{"formula": "BaPdS2", "sg": "Cmcm", "xc": "r²SCAN", "bulk modulus [GPa]": 45}
{"formula": "TlKS", "sg": "P2_1/m", "xc": "r2SCAN+rVV10", "bulk modulus [GPa]": 21}
{"formula": "V6MgO5F19", "sg": "P1", "xc": "r2SCAN+U", "bulk modulus [GPa]": 23}
{"formula": "Sc2BeSi", "sg": "P21/m", "xc": "r²SCAN", "bulk modulus [GPa]": 90}
{"formula": "GaVTiC", "sg": "P-3m1", "xc": "r²SCAN", "bulk modulus [GPa]": 169}
{"formula": "ordered GaSb0.5P0.5", "sg": "I-42d", "xc": "r2SCAN+rVV10", "bulk modulus [GPa]": 71}
{"formula": "FeMgGe2O6", "sg": "C2/c", "xc": "r2SCAN+U", "bulk modulus [GPa]": 121}
{"formula": "potassium tetrafluoroaurate", "sg": "I4/mcm", "xc": "r²SCAN", "bulk modulus [GPa]": 28}
{"formula": "theta-alumina", "sg": "C2/m", "xc": "r²SCAN", "bulk modulus [GPa]": 205, "observed": "Al2O3 (phase not stated): bulk modulus 252 GPa (300 K, isothermal)"}
{"formula": "Ni5Ce", "sg": "P6/mmm", "xc": "r²SCAN", "bulk modulus [GPa]": 162}
{"formula": "ZnSnSbP", "sg": "Cc", "xc": "r2SCAN+rVV10", "bulk modulus [GPa]": 61}
{"formula": "Y2Te5O13", "sg": "P-1", "xc": "r2SCAN+U", "bulk modulus [GPa]": 38}